DFT results

Compound, Symmetry, Case, Method, Result, experiment
AlInN2, "Pna21, #33", "(010) face, 6.6 Å thick film", PBE+D3, ionization potential 5.55 eV, -
2H-MoSe2, P63/mmc, -, DFT (PBE), calculated widest gap near the Fermi level 0.844 eV; calculated gap between filled and empty levels 0.844 eV, band gap 1.1 eV (n-type)
In2CdPdLi4, "R3m, #160", "neutral Cd vacancy (V_Cd), 32-site supercell, all Δμ = 0 relative to the elemental phases", AM05, defect formation energy 1.06 eV, -
NiTeSe, "P3m1, #156", "(11-20) face, 5.6 Å thick film", DFT (PBEsol), density of states within about 0.2 eV of the Fermi level 0.696 states/eV per atom, -